r²SCAN predicts that Sc3AlC4 in #71 has a B0 of 172 GPa.